Calculated properties

Os on In's site in bixbyite In2O3 in Ia-3 (charge +2, spin 3/2, on the In site with 6 O at a mean 2.18 Å, about S6 symmetry, nucleus: In with 6 O at 2.11 to 2.24 Å, 3.86 Å from the atom with the most spin, mean of 6 alike) was studied in r2SCAN on HSE06 geometries, where its C_Q(¹¹⁵In) equals -133 MHz and its spin density integrated over the atom's Voronoi cell equals 0.003 electrons.

Within RPBE, titanium dioxide (TiO₂) in I4₁/amd (anatase structure, uniaxial tension along [001], all other stress components relaxed) (remark: past the first instability in r2SCAN) is found to have a true axial stress σ_t under 17.5% tensile strain of 13.2 GPa, a true axial stress σ_t under 20% tensile strain of 13.5 GPa and a true axial stress σ_t under 22.5% tensile strain of 13.1 GPa.

Sb migration by the vacancy mechanism in TiSi in Pnma (on Si's site, paired with a vacancy of Si, axes b < c < a, rich limits set by the pure elements or spontaneous vacancies, ignoring other compounds) was studied in RPBE on r2SCAN geometries (remark: the same calculation in r2SCAN missed its lab check; diffusion in real samples may be far faster), where its activation energy of diffusion with equilibrium vacancies, Ti-rich equals 3.66 eV and its activation energy of diffusion with equilibrium vacancies, Si-rich equals 5.14 eV.

O-assisted conversion of the EtCp ligand on Rh(100) (EtCp* + O* → cyclo[C(CHCH₃)CHCHCHCH]* + OH*) was studied in harmonic transition-state theory on RPBE//rev-vdW-DF2 (remark: a lower path, on which other bonds change too, may exist), where its log10 k_fwd (s⁻¹ per site, unit coverages) at 200 °C equals 4.0, its log10 k_fwd (s⁻¹ per site, unit coverages) at 300 °C equals 5.4, its log10 k_fwd (s⁻¹ per site, unit coverages) at 400 °C equals 6.3 and its log₁₀(k_−1/s⁻¹), reverse step, per site with θ = 1 for each reacting adsorbate, T = 300 °C equals 3.4.

The etch step (*Ge)SiH2F + HF(g) + H2O(g) → *GeH + H2O(g) + SiH2F2(g) (HF breaking the last Si-Ge back bond, with H2O as the proton's relay) on Ge(111), with one H on each top Ge atom (1.25 nm² cell) was studied in transition-state theory on HSE06-D3(BJ)//r2SCAN+rVV10 (remark: r2SCAN+rVV10 missed its lab check on barriers), where its log base 10 of the per-second reaction rate constant of the adsorbed species at 25 °C equals -2.6, its log base 10 of the per-second reaction rate constant of the adsorbed species at 250 °C equals 2.7 and its log base 10 of the per-second reaction rate constant of the adsorbed species at 600 °C equals 5.5.

Within LAK on r2SCAN geometries, a Ga atom (bonded to 4 O; 3.77 Å from the defect) at interstitial H (charge -1; as H on metal; nearest metals Ga at 1.5 Å, Ga at 2.5 Å, Ga at 3.0 Å, Ga at 3.1 Å and Ga at 3.3 Å) in amorphous In-Ga mixed oxide with a molar In-to-Ga ratio of 1:2 (remark: such values missed their lab check; a learned potential made the glass; usually not the lowest form at this charge) is found to have a quadrupole interaction constant C_Q of the ⁷¹Ga nucleus of -27.8 MHz.

Within r2SCAN molecular dynamics, the recoil ejection of SiI from the surface of H-passivated Si(111) (one H per top-layer Si) after substitution of I for H at 0.9 nm⁻² (SiI group with 3 Si–Si bonds to the solid and its Si at 2.49 Å below the outermost atom, launched as a whole along the outward normal, 1.15 nm² surface cell, T = 0 K) (remark: this method missed its lab check on differences between elements' cohesive energies; a weaker kick already tears the group apart; the threshold for a recoil of one of its atoms alone could be quite different) is found to have a critical recoil energy of 30.0 eV and a ratio of threshold recoil energy to frozen-atom removal energy of 4.74.

Within DFT (r2SCAN), Cl trapped at a vacancy of Si in TiSi2 in Cmcm (the lowest of the inequivalent Si sites, Cl next to 4 Ti and 8 Si, including the vacancy's formation, Cl taken from HCl with release of H2, removed Si referred to the pure element) (remark: not checked against measurements) is found to have an E_sol (no ZPE) of 3.23 eV and a ZPE-corrected solution energy of 3.22 eV.

H at the C position in 4H-silicon carbide (polytype 4H, site C(k), defect charge +1, H off-site after relaxation) was studied in HSE06 (partly with r2SCAN force constants) + T-matrix (remark: not checked against measurements; the defect's scattering is probably a little low; a charged defect's resonance can depend on the cell's size; from a small supercell, whose images affect the defect strongly; rough, as an atom is too loosely held to be harmonic), where its frequency of the lowest phonon-scattering resonance, sharp or broad, determined from scattering phase shifts equals 3.7 THz.

Within DFT (r2SCAN), a Zn atom (bonded to 4 O; 2.44 Å from the defect) at an O vacancy holding two H (charge 0; as two H on metals; the missing O was bonded to 4 Zn; nearest metals Zn at 1.9 Å, Zn at 1.9 Å, Zn at 2.3 Å, Zn at 2.4 Å and Zn at 3.1 Å) in amorphous In-Zn mixed oxide with a molar In-to-Zn ratio of 1:5 (remark: such values missed their lab check; a learned potential made the glass) is found to have a ⁶⁷Zn quadrupolar coupling constant C_Q of 26.6 MHz and an asymmetry parameter of the nuclear quadrupole interaction of 0.70.

Within DFT (r2SCAN), a silicon dangling bond back-bonded to three silicon atoms near the interface of HfSiO₄ with Si(001) (0.5 Å into the Si from interface 2, the lower (001) face of Si against HfSiO4, total charge 0, reaction: Si-Cl + H2O → Si-OH + HCl) (remark: one path at one site in one model; more than one step, with one saddle converged; not checked against measurements) is found to have an E(TS) w.r.t. isolated passivated site (q = 0) + gas-phase H₂O of 0.77 eV.

Os at the Ge position in rutile germania in P4₂/mnm (most stable geometry for each charge state) was studied in hybrid DFT (HSE06) (remark: the supercell may bias an open shell's anisotropy; not checked against measurements), where its lowest principal elastic dipole moment at charge 0 (positive sign: defect expands the lattice) equals 4.3 eV, its intermediate principal elastic dipole component, charge 0 (sign convention: positive = expansive) equals 8.3 eV and its P_1 in the 0 charge state (elastic dipole principal values ordered P_1 ≥ P_2 ≥ P_3, positive for dilatation of the crystal) equals 15.3 eV.